{"compound": "m-HfO2", "system": "Tc atom occupying a Hf lattice site, most stable geometry for each charge state", "method": "HSE", "remark": "the supercell may bias an open shell's anisotropy; not checked against measurements", "dΔE_f/dε for (001) in-plane biaxial strain (positive in tension), q = -1, εF = 0 at the VBM [meV/%]": 6, "first derivative of the defect formation energy with respect to tensile strain, [100] uniaxial stress, q = -1, Fermi level pinned at the top of the valence band [meV/%]": -53}
{"compound": "InGaZnO₄", "space_group": "No. 10", "system": "Li_Zn–N_O pair, with its cations ordered, in its lowest form at each charge", "method": "r²SCAN", "remark": "the supercell may bias an open shell's anisotropy; not checked against measurements", "dΔE_f/dε for (001) in-plane biaxial strain (positive in tension), q = -1, εF = 0 at the VBM [meV/%]": -42, "first derivative of the defect formation energy with respect to tensile strain, [100] uniaxial stress, q = -1, Fermi level pinned at the top of the valence band [meV/%]": -4}
{"compound": "alpha-quartz SiO₂", "system": "point defect Sc_Si, in its lowest form at each charge", "method": "HSE", "remark": "the supercell may bias an open shell's anisotropy; not checked against measurements", "formation energy sensitivity to equibiaxial tensile strain in the (001) plane for the defect with charge 0, ∂E_form/∂ε [meV/%]": -96, "dE_f/dε for uniaxial stress ∥ [100] (ε > 0 in tension, q = 0, min. over orientations) [meV/%]": -71, "strain sensitivity of the defect formation energy under [100] uniaxial tensile stress, signed maximum over orientations (q = 0) [meV/%]": 4}
{"compound": "sapphire (Al₂O₃)", "system": "point defect P_Al, in its lowest form at each charge", "method": "DD-r²SCAN", "remark": "the supercell may bias an open shell's anisotropy; not checked against measurements", "dΔE_f/dε for (001) in-plane biaxial strain (positive in tension), q = -1, εF = 0 at the VBM [meV/%]": -400, "first derivative of the defect formation energy with respect to tensile strain, [100] uniaxial stress, q = -1, Fermi level pinned at the top of the valence band [meV/%]": -141}